CdIn2SiAs3P [Cm] by mBEEF (remark: doubtful: it includes the strain energy of another functional's geometry) => ΔH_mix relative to CdIn2SiAs4 (I-42m) and CdIn2SiP4 (I-42m) 2.906 meV/atom